Computed values

rev-vdW-DF2 run on clean Al(111), band of the C-C stretch of CH bonded to two C and Ru (mixed with the bend of CH bonded to two C and Ru; the higher in wavenumber of 2 such; 2 modes per cell) at the reacting site after the step RuCp2 → Ru(C5H5)* + C5H5*, cell covering 1.1 square nanometres (remark: the product may have lower forms) finished: average length of the stretching bonds = 1.434 Å
ωB97X-D3(BJ) run on gaseous Ti(N(CH3)2)2ClI finished: dipole moment = 4.90 D
PBEsol ΔSCF on r2SCAN geometries run on TiN(001)/m-ZrO₂(010)/TiN(001) stack, O atom (bonded to 2 Zr at 1.92 to 2.07 Å and 1 Ti at 2.07 Å; 3.3 Å from the defect's centre; 2.0 Å into the monoclinic ZrO2(010) from the electrode's outer plane) at Cl on O's site (2.3 Å into the monoclinic ZrO2(010) from the electrode's outer plane) in a stack (remark: atoms' shifts narrowly missed their lab check; one small model of the interface; the stack has a lower, rebuilt form; includes a wider rearrangement of the stack; the stack's own moments are left out) finished: defect-induced shift in the O 1s binding energy of the same atom = 0.61 eV, initial-state O 1s binding energy shift relative to the same atom in the defect-free structure = 0.51 eV, final-state term of ΔEB(O 1s) relative to the same atom in the defect-free model = 0.10 eV
HSE06 run on monoclinic hafnium dioxide (P2₁/c), interstitial lithium adjacent to a magnesium substitutional on hafnium, charge 0, spin 1/2, about C1 symmetry, nucleus: Li with 5 O at 1.85 to 2.18 Å, 1 Mg at 2.35 Å and 2 Hf at 2.74 to 2.78 Å, part of the defect, 2.18 Å from the atom with the most spin (remark: this charge is never the stable one) finished: ⁷Li isotropic hyperfine coupling constant = -3.37 MHz, anisotropic ⁷Li hyperfine constant b (A∥ = a + 2b) = 2.59 MHz, quadrupole coupling constant χ(⁷Li) = 0.13 MHz, spin-up minus spin-down electron count in the atom's Voronoi cell = 0.002 electrons, PAW-sphere p spin population of the atom = -0.001 electrons
r2SCAN ΔSCF on HSE06 geometries run on Al₀.₂₅Ga₀.₇₅N with Si₃N₄ films on its polar faces, N atom (bonded to 1 N at 1.52 Å, 2 Si at 1.90 to 1.92 Å and 1 Ga at 2.13 Å; 0.0 Å from the defect's centre; 1.4 Å into the amorphous Si3N4 from the interface at the metal face (0001) of Al0.25Ga0.75N) at an N dangling bond (backed by two Si and one Ga) (charge +1; 1.4 Å into the amorphous Si3N4 from the interface at the metal face (0001) of Al0.25Ga0.75N) in a stack (remark: atoms' shifts narrowly missed their lab check; one small model of the interface) finished: defect-induced shift in the N 1s binding energy of the same atom = 1.85 eV
RPBE on rescaled PBEsol geometries run on cobalt monoaluminide (Pm3̄m), free-standing 2.11 nm diameter [100] nanowire, modeled as a periodic Al₄₄Co₄₄ cell of 88 atoms finished: N(EF) = 0.504 states/(eV atom)
DD-PBE0 on HSE06 geometries run on α-quartz silicon dioxide (P3₂21), magnesium substitutional on silicon adjacent to a germanium substitutional on silicon, charge -1, spin 1/2, about C1 symmetry, nucleus: O with 1 Ge at 1.74 Å and 1 Mg at 1.97 Å, with the most spin (remark: HSE06, which gave the structure, may spread the hole too far) finished: a_iso(¹⁷O) = -61.7 MHz, anisotropic part b of the ¹⁷O hyperfine interaction (A∥ = a_iso + 2b) = -107 MHz, ¹⁷O NQCC = 10.5 MHz, spin-up minus spin-down electron count in the atom's Voronoi cell = 0.697 electrons
r2SCAN+rVV10 run on rocksalt-structured AlN with 8.33% of its cation sites taken by Be and 8.33% by Sn, zero pressure, one Al₄₀Be₄Sn₄N₄₈ SQS finished: average Bader charge per Al atom = 2.54 e, average Bader charge per Sn atom = 2.29 e, average Bader charge per Be atom = 1.74 e, average Bader charge per N atom = -2.45 e